Calculated properties

hydroxylated α-cristobalite SiO2(101) surface with a single-silanol density of 4.9 OH/nm², etch step (*O)2(*S)SiF + HF(g) + NH3(g) → (*O)(*S)SiF2 + *OH + NH3(g) (HF breaking the Si-O back bond, with NH3 as the proton's relay; S in place of one of the site's O neighbours), lateral cell area of 1.63 nm²
functional: rev-vdW-DF2//r²SCAN+rVV10
remark: r2SCAN+rVV10 missed its lab check on barriers; a better way to the gas may need less; a higher saddle may lie on the way; the saddle covers only a later part of the step
overall activation energy with desorption included, taken as the largest climb from any state to a later one: 1.77 eV

the gas-phase dissociative ionization e⁻ + Mn(SiH3)(CO)4 → Mn(SiH3)(CO)3⁺ + CO + 2 e⁻
functional: PBE0-D3(BJ)//ωB97X-D3(BJ)
remark: not checked against measurements; a ground state's spin is unsure
reaction threshold energy from thermochemistry at 0 K: 8.95 eV

SiH2Cl2(a) → SiHCl2(a) + H(a) on Si-terminated t-WSi2(112) predosed to a coverage of 8.0 Cl atoms/nm², simulation cell of 1.24 nm² in the surface plane
functional: harmonic transition-state theory on optB88-vdW//rev-vdW-DF2
remark: the same calculation in rev-vdW-DF2 missed its lab check on clean surfaces' barriers; the layer has a lower arrangement that the search missed; the surface itself rearranges; counts from the reactant's rearranged layer; the top may be too high, as its layer is in a higher form than the reactant's; may include a further rebuilding of the surface
log10 of the reactive uptake coefficient at 300 °C, excluding site blocking by the layer: -19.7

polar o-HfO2 co-doped on the cation sublattice with La (6.25%) and Ta (6.25%), (001) film, 0% biaxial strain, Hf28La2Ta2O64 SQS cell, homogeneous polarization switching with polar and spacer layers interchanged
functional: PBEsol
remark: the same calculation in r2SCAN+rVV10 missed its lab check; real films switch at far lower fields
intrinsic coercive field from the maximum slope of the switching path, forward: 12.3 MV/cm
intrinsic E_c from the steepest slope of the path (backward): 11.3 MV/cm

gas-phase dissociation ScCl2(NHtBu)⁺ (rearranged) → ScCl2⁺ + NHtBu
functional: ωB97M-V//ωB97X-D3(BJ)
remark: not checked against measurements
reaction energy for dissociation at 0 K: 3.02 eV

hydroxylated α-Al2O3(1-102) slab with a terminal OH density of 4.1 nm⁻² and a bridging OH density of 4.1 nm⁻², etch step *Al + *OH + HF(g) → *Al-F + H2O(g) (HF turning OH into H2O), periodic slab with a lateral area of 1.22 nm²
functional: RPBE//r²SCAN+rVV10
remark: not checked against measurements
ΔE_rxn with reactants and products at infinite separation: -0.30 eV
overall reaction energy at the best site identified (reactants and products both separated): -0.61 eV
reaction energy from separated reactants to adsorbed products: -1.35 eV

amorphous In-Ga-Zn oxide (In:Ga:Zn = 3:2:1), O atom (bonded to 1 Ga and 3 Zn; 3.34 Å from the defect) at an O vacancy (charge +2; the missing O was bonded to 1 In and 2 Ga; nearest metals Ga at 1.7 Å, In at 2.3 Å, Ga at 2.9 Å, Ga at 3.0 Å and In at 3.5 Å)
functional: LAK on r²SCAN geometries
remark: such values missed their lab check; a learned potential made the glass
¹⁷O quadrupole coupling constant (C_Q): 3.62 MHz

amorphous In-Ga-Zn oxide (In:Ga:Zn = 2:1:3), O atom (neighbours Ga at 1.92 Å (which has 5 O), Zn at 1.98 Å (5 O), Zn at 1.98 Å (4 O), Ga at 2.14 Å (4 O); 2.7 Å from the defect) at an O vacancy (charge 0; the missing O was bonded to 1 In, 1 Ga and 2 Zn; nearest metals Ga at 1.7 Å, In at 1.9 Å, Zn at 2.0 Å, Zn at 2.6 Å and Ga at 2.8 Å), 1 eV broadening, energy scale calibrated to ZnO's measured peak
functional: LAK with a full core hole on r²SCAN geometries
remark: not checked against measurements; a learned potential made the glass; it may ionize in a larger cell
O K-edge absorption cross section at the 1st of 3 peaks: 0.98 Mb
σ_abs at O K-edge peak 2 of 3: 0.78 Mb
σ_peak (O K-edge XAS, peak 3 of 3): 0.81 Mb

Hf(NMe2)4 adsorbed on AlN(0001), with three F for every four top Al atoms, undissociated, 1.00 molecules/nm²
functional: rev-vdW-DF2//r²SCAN+rVV10
remark: not checked against measurements; partly dissociated, with a bond stretched by over 18%; the slab has an unscreened polarization field; a bond of the surface opens
energy of adsorption, negative when adsorption is favorable: -4.35 eV

gaseous Mg(CF3)2, name: bis(trifluoromethyl)magnesium
functional: binary-encounter-Bethe (BEB) theory on Hartree-Fock orbitals with an ωB97M-V threshold
remark: not checked against measurements; its ionization threshold is unsure
electron energy at the ionization cross section maximum: 114 eV

ordinary Si-Si bond with one extra N, near the interface of SiO2 with Si(001), at a depth of 0.2 Å in amorphous SiO2 from interface 2
functional: HISS
remark: one site in one model; its rebonding leaves an atom further out short of a bond; the same calculation in HSE06 missed its lab check
defect level (0/-1) above E_V of silicon: 1.36 eV

wurtzite gallium nitride, native nitrogen interstitial next to a phosphorus atom occupying a nitrogen lattice site, charge 0, spin 1/2, about Cs symmetry, nucleus: Ga with 3 N at 1.92 to 1.93 Å and 1 P at 2.17 Å, 2.17 Å from the atom with the most spin
functional: PBEsol on HSE06 geometries
remark: the isotropic part lacks core polarization
⁶⁹Ga isotropic hyperfine coupling: -46.5 MHz
Ga-69 dipolar hyperfine constant A_dip (A∥ = A_iso + 2A_dip): -2.87 MHz

Al(CH3CH(CH2)CH3)Cl2 adsorbed on Al/Cu-terminated η2-CuAl(001) (axes b < c < a)
functional: optB88-vdW//rev-vdW-DF2
remark: the same calculation in rev-vdW-DF2 missed its lab check on binding energies
G_ads (harmonic), 10 Pa, 200 °C: -0.93 eV
G_ads (harmonic), 10 Pa, 300 °C: -0.65 eV
G_ads (harmonic), 10 Pa, 400 °C: -0.37 eV

pristine Ru(0001) slab, band of the scissor of NH2 bonded to two Ru (one mode per cell) at the reacting site before the step NH2* → NH* + H* (earlier: NH2 is adsorbed alone), lateral cell size 1.0 nm²
functional: r²SCAN+rVV10
remark: not checked against measurements
IR intensity per cell from the dynamic dipole normal to the surface: 30 km/mol

cubic ZnTe (zinc telluride) [#216], potassium atom occupying a zinc lattice site, chemical potentials referenced to the elemental phases
functional: HSE06
remark: not converged with the cell's size; not checked against measurements
charge-state +1 formation energy (E_F at the VB maximum): 1.50 eV

the reaction Al(CH3)2Cl* → Al(CH3)2* + Cl* on Al/Sc-terminated Al3Sc(111) precovered with 2.5 (MeCp) per nm², 2.03 nm² cell
functional: harmonic transition-state theory on rev-vdW-DF2
remark: this method missed its lab check on clean surfaces' barriers; the surface itself rearranges; the layer rearranges into a higher form than its reference, and a lower one may exist; may include a further rebuilding of the surface; may be too fast, as any rise to the separated fragments isn't counted
base-10 logarithm of the forward reaction rate constant in s⁻¹ at 200 °C: 8.9
base-10 logarithm of the forward reaction rate constant in s⁻¹ at 300 °C: 9.5
base-10 logarithm of the forward reaction rate constant in s⁻¹ at 400 °C: 9.9
log10 of the reactive uptake coefficient at 300 °C, excluding site blocking by the layer: -1.6

W [Pm-3n], S migration by the interstitial mechanism, at the highest saddle for diffusion in three dimensions, S next to 5 W
functional: r2SCAN
S Bader charge: -1.23 e
S Bader volume: 13.2 Å^3

monoclinic InGaZnO4 (IGZO) [#10], tungsten atom occupying an indium lattice site next to gallium on the zinc site, cations ordered, In site, first shell of 6 O with mean distance 2.19 Å, m_tot = 1 μB at q = +3 and 2 μB at q = +2
functional: HSE06
remark: the pair isn't bound at some charges; such energies were too low in their lab check
vertical photoionization energy for electron emission from charge state +2: 1.65 eV
vertical emission energy for radiative capture of a hole by the defect in charge state +2: 1.37 eV

amorphous multicomponent oxide with In, Ga and Zn cations in a mole ratio of 1:3:2, hydroxyl's O at interstitial H (charge +1)
functional: LAK ΔSCF on r²SCAN geometries
remark: a learned potential made the glass; some sites include a lasting rearrangement of the glass
1σ spread of the O 1s core-level binding-energy shift over 35 sites: 0.44 eV

As dangling bond (backed by two Ga and one As) with added F near the interface of Al2O3 on As-terminated GaAs(001), in GaAs, 1.2 Å from the lower As-terminated GaAs(001)/Al2O3 interface (no. 2)
functional: HSE06
remark: one site in one model; the passivant doesn't stay bonded at the defect; the defect moves or rebonds away from this site; its depth differs with its charge
net spin polarization N↑ − N↓ in charge state -2: 0.00 μB
length of the shortest bond formed by the F atom, with Al, charge state -2: 1.778 angstrom
Q(F) from IAO analysis, charge state -2: -0.49 e

HI on Al-terminated D0₂₃-ZrAl3(110)
functional: r²SCAN+rVV10//rev-vdW-DF2
remark: the same calculation in rev-vdW-DF2 missed its lab check; some starts fell apart, so it may be short-lived
E_ad (negative = bound): -0.36 eV

hexagonal TaN (tantalum nitride) [#187], sodium hopping between interstitial positions
functional: r2SCAN
QTAIM (Bader) net atomic charge of Na at the saddle point: 0.74 e
magnetic moment of Na at the transition state: 0 μB
transition-state relaxation volume: 15.1 Å^3
minimum Na-Ta distance at the transition state: 2.08 angstrom
minimum Na-N distance at the transition state: 2.23 angstrom

SrTiO3(001) (tetragonal, SrO-terminated), bare before adsorption of 7.4 HF per nm², removal of one surface atom as H2O(g), lateral cell area of 1.21 nm²
functional: r²SCAN+rVV10
remark: not checked against measurements; a rebuilt layer, which a real surface needn't reach; an upper bound
lowest removal energy found among the sites, with any ligands supplied by the surface: 1.12 eV

wurtzite zinc oxide, zinc vacancy next to a sulfur atom occupying an oxygen lattice site, q = +1, S = 1/2, approximately C1 symmetry
functional: PBEsol on HSE06 geometries
total spin population on the O atoms: 0.47 electrons
total spin population on the S atoms: 0.40 electrons
total spin population on the Zn atoms: 0.12 electrons

the product complex of the gas-phase ligand exchange Si(CH3)2(OCH3)2 + Al(CH3)3 → Si(CH3)3(OCH3) + Al(CH3O)(CH3)2, singlet
functional: ωB97X-D3(BJ)
relative entropy at 298 K and 1 bar (vs. separated reactants): -186.2 J/(mol K)
length of the additional O-Al bond between the two reactants: 1.96 angstrom
MBO(O–Al) for the additional bond between reactants 1 and 2: 0.45
Hirshfeld charge of the first reactant fragment: 0.07 e

C adatom dangling bond above a second-layer C, backed by three Si, near the SiO2/4H-SiC interface on the polar faces, 0.5 Å into the amorphous SiO2 from interface 1, the Si face, (0001), of 4H-SiC against SiO2, total charge 0, reaction: C• + HF → C-F + H
functional: HISS
remark: one path at one site in one model; the released atom ends up bonded, not free; an end point may not be fully relaxed; the path dips below its start; not checked against measurements
relative energy of the initial state (zero: separated neutral dangling bond and HF gas molecule): -0.16 eV

the reaction Ti(N(CH3)2)3(Cp)* → Ti(N(CH3)2)2(Cp)* + N(CH3)2* on Si-terminated C54-TiSi2(111) precovered with 7.7 CH3 per nm², 1.82 nm² cell
functional: harmonic transition-state theory on RPBE//rev-vdW-DF2
remark: the surface itself rearranges; an adsorbed state may be short-lived; the barrier may be too high, as the path starts above the reactants' lowest state; the layer rearranges into a higher form than its reference, and a lower one may exist; may be too fast, as any rise to the separated fragments isn't counted; the reactant is unbound in this method, so this means little
base-10 logarithm of the forward reaction rate constant in s⁻¹ at 200 °C: -23.8
base-10 logarithm of the forward reaction rate constant in s⁻¹ at 300 °C: -17.6
base-10 logarithm of the forward reaction rate constant in s⁻¹ at 400 °C: -13.2

amorphous multicomponent oxide with In, Ga and Zn cations in a mole ratio of 3:1:1, Ga atom (bonded to 4 O; 3.05 Å from the defect) at interstitial H (charge -1; as H on metal; nearest metals Zn at 1.6 Å, In at 2.0 Å, In at 2.7 Å, Ga at 3.1 Å and In at 3.4 Å)
functional: LAK on r²SCAN geometries
remark: such values missed their lab check; a learned potential made the glass; usually not the lowest form at this charge
⁷¹Ga quadrupolar coupling constant C_Q: 23.2 MHz

surface reaction N2H4(ads) + F(ads) → NH2NH(ads) + HF(ads) on Ir(211) bearing 12.8 preadsorbed F per nm², simulation cell of 1.09 nm² in the surface plane
functional: optB88-vdW//rev-vdW-DF2
remark: not checked against measurements; the layer rearranges into a higher form than its reference, and a lower one may exist; an adsorbed state may be short-lived
ΔE_r (each adsorbed species calculated separately): 0.46 eV

tetragonal Al3 Ru2 [#139], substrate-free layer, 0.44 nm thick, parallel to the (110) plane, 2-layer slab at 300 K, current in the [1-1-1] direction
functional: PBEsol on rescaled r²SCAN geometries
remark: not checked against measurements; functionals differ widely on its moments
ballistic conductance per unit width: 3.36 G₀/nm
specific ballistic conductance G_b/A: 0.599 ×10¹⁵ S/m²
specific ballistic conductance (G/A) divided by its bulk value: 1.81
bulk-normalized conductivity (CRTA, same τ as bulk): 1.38

HfZrO4 [Pc], F on O's site next to interstitial H, on the O site with 1 Hf + 2 Zr neighbours at a mean 2.11 Å, net spin 1 μB at charge +1 and 0 μB at charge 0, in a metastable form at charge +1
functional: r2SCAN
remark: one charge is never the lowest (negative U); from an extrapolated curve; such values missed their lab check
E(q = +1, R_eq of q = 0) − E(q = +1, R_eq of q = +1): 1.39 eV
Huang–Rhys factor in charge state +1, starting from the geometry of charge state 0: 40

2H-tungsten disulfide [#194], carbon atom occupying a sulfur lattice site, overall spin moment 0 μB when the defect charge is 0, 1 μB when it is -1
functional: HISS
remark: such values missed their lab check
E(q = 0, R_eq of q = -1) − E(q = 0, R_eq of q = 0): 0.11 eV
Huang–Rhys factor in charge state 0, starting from the geometry of charge state -1: 3.8
effective phonon energy at charge 0, 0/-1 configuration coordinate: 30 meV
E(q = -1, R_eq of q = 0) − E(q = -1, R_eq of q = -1): 0.13 eV
Huang–Rhys factor in charge state -1, starting from the geometry of charge state 0: 4.0
effective phonon energy at charge -1, 0/-1 configuration coordinate: 34 meV